Simulation summary

According to revTPSS, MnAg3 (Pm-3m) (on the lattice of MnPt3) has a DOS within ~0.2 eV of EF of 0.602 states/eV per atom, a mean magnitude of the group velocity on the Fermi surface of 4.875 10⁵ m/s, a spin polarisation of the electronic states near the Fermi level of -51.29 % and a largest on-site spin moment of 3.939 μB. At the DFT (LDA) level, stannite CZGeSe (I-42m, tetragonal) (+2% biaxial strain in the (100) plane) shows a strain energy of 4.347 meV/atom and a mean in-plane normal stress in the tension-positive convention of 1.654 GPa.